Computed values

Crystal; Symmetry; experiment; Method; Result
BaCu2Se2; I4/mmm; -; r²SCAN; "calculated density 6.52 g/cm^3; E_hull (compound itself excluded from the hull) 28 meV atom⁻¹; crystal binding energy relative to isolated atoms 4.00 eV/atom"
MnFeCo6; Amm2; -; r²SCAN; "calculated density 8.49 g/cm^3; E_hull (compound itself excluded from the hull) 10 meV atom⁻¹; crystal binding energy relative to isolated atoms 4.64 eV/atom; density of states at the Fermi level 0.70 per eV per atom"
NiCu7; Fm-3m; -; r²SCAN; "calculated density 9.27 g/cm^3; E_hull (compound itself excluded from the hull) 6 meV atom⁻¹; crystal binding energy relative to isolated atoms 3.98 eV/atom; density of states at the Fermi level 0.30 per eV per atom"
In5Te6; C2/m; -; r2SCAN+rVV10; "calculated density 6.65 g/cm^3; E_hull (compound itself excluded from the hull) 26 meV atom⁻¹; crystal binding energy relative to isolated atoms 2.97 eV/atom; density of states at the Fermi level 0.25 per eV per atom"
Ag3SbO4; C2221; -; r²SCAN; "calculated density 7.62 g/cm^3; E_hull (compound itself excluded from the hull) 5 meV atom⁻¹; crystal binding energy relative to isolated atoms 3.59 eV/atom"
Pd5B3; I4/mcm; -; r²SCAN; "calculated density 10.24 g/cm^3; E_hull (compound itself excluded from the hull) 243 meV atom⁻¹; crystal binding energy relative to isolated atoms 4.90 eV/atom; density of states at the Fermi level 0.40 per eV per atom"
Ta6Ni7; R-3m; -; r2SCAN+rVV10; "calculated density 14.15 g/cm^3; crystal binding energy relative to isolated atoms 6.76 eV/atom; density of states at the Fermi level 0.77 per eV per atom"
GeSe2; Fdd2; "GeSe2 (orthorhombic): density = 4.345 g/cm³; GeSe2 (phase not stated): cohesive energy = 3.14 eV per atom (heats of formation)"; r²SCAN; "calculated density 4.17 g/cm^3; E_hull (compound itself excluded from the hull) -26 meV atom⁻¹; crystal binding energy relative to isolated atoms 3.29 eV/atom"
ordered Mg0.5Zn0.5SnAs2; I-4; -; r2SCAN+rVV10; "calculated density 4.98 g/cm^3; E_hull (compound itself excluded from the hull) 8 meV atom⁻¹; crystal binding energy relative to isolated atoms 3.15 eV/atom"
LiSc3O4; Pm-3m; -; r²SCAN; "calculated density 4.12 g/cm^3; E_hull (compound itself excluded from the hull) 17 meV atom⁻¹; crystal binding energy relative to isolated atoms 6.34 eV/atom; density of states at the Fermi level 0.20 per eV per atom"
LaPO4; P21/c; density = 5.08 g/cm³ (monazite, calculated from cell); r²SCAN; "calculated density 5.04 g/cm^3; crystal binding energy relative to isolated atoms 6.40 eV/atom"
BaCu2GeS4; P3_121; BaCu2GeS4 (trigonal): density = 4.43 g/cm³ (calculated from X-ray cell); r²SCAN; "calculated density 4.47 g/cm^3; E_hull (compound itself excluded from the hull) -3 meV atom⁻¹; crystal binding energy relative to isolated atoms 4.16 eV/atom"
Cu2SiTe3; Cc; Cu2SiTe3 (cubic): density = 5.47 g/cm³ (possibly tetragonal); r2SCAN+rVV10; "calculated density 5.82 g/cm^3; E_hull (compound itself excluded from the hull) 21 meV atom⁻¹; crystal binding energy relative to isolated atoms 3.52 eV/atom"
Ag2BeSnSe4; I-42m; -; r2SCAN+rVV10; "calculated density 5.68 g/cm^3; E_hull (compound itself excluded from the hull) 54 meV atom⁻¹; crystal binding energy relative to isolated atoms 3.46 eV/atom"
ThPd; Cmcm; -; r²SCAN; "calculated density 11.38 g/cm^3; E_hull (compound itself excluded from the hull) 6 meV atom⁻¹; crystal binding energy relative to isolated atoms 5.78 eV/atom; density of states at the Fermi level 0.76 per eV per atom"
ullmannite-type BiIrSe; -; density = 12.82 g/cm³ (pyrite type, 298 K, ordered, X-ray density); r2SCAN+rVV10; "calculated density 12.64 g/cm^3; E_hull (compound itself excluded from the hull) -79 meV atom⁻¹; crystal binding energy relative to isolated atoms 4.61 eV/atom"
TiGeO4; P-42_1m; -; r²SCAN; "calculated density 5.17 g/cm^3; E_hull (compound itself excluded from the hull) 49 meV atom⁻¹; crystal binding energy relative to isolated atoms 5.84 eV/atom"
BaPdAs; P2_13; -; r²SCAN; "calculated density 6.77 g/cm^3; E_hull (compound itself excluded from the hull) 5 meV atom⁻¹; crystal binding energy relative to isolated atoms 4.07 eV/atom; density of states at the Fermi level 0.28 per eV per atom"
SrCu(TeO3)2; C2/c; -; r2SCAN+U; "calculated density 5.03 g/cm^3; E_hull (compound itself excluded from the hull) 50 meV atom⁻¹"
AgZnGaSe3; C222_1; -; r²SCAN; "calculated density 5.51 g/cm^3; E_hull (compound itself excluded from the hull) 13 meV atom⁻¹; crystal binding energy relative to isolated atoms 3.09 eV/atom"
Tl3GaF6; Fm-3m; -; r2SCAN+rVV10; "calculated density 7.47 g/cm^3; E_hull (compound itself excluded from the hull) 36 meV atom⁻¹; crystal binding energy relative to isolated atoms 3.89 eV/atom"
Pr3Cu4Sn4; Immm; -; r²SCAN; "calculated density 7.83 g/cm^3; E_hull (compound itself excluded from the hull) -16 meV atom⁻¹; density of states at the Fermi level 0.21 per eV per atom"
Nb4O5; P4_2/nmc; -; r²SCAN; "calculated density 7.02 g/cm^3; E_hull (compound itself excluded from the hull) 14 meV atom⁻¹; crystal binding energy relative to isolated atoms 6.85 eV/atom"
Al2Se3; Cc; "density = 3.91 g/cm³ (monoclinic); Al2Se3 (phase not stated): cohesive energy = 3.93 eV per atom (heats of formation)"; r²SCAN; "calculated density 3.81 g/cm^3; E_hull (compound itself excluded from the hull) -44 meV atom⁻¹; crystal binding energy relative to isolated atoms 3.96 eV/atom"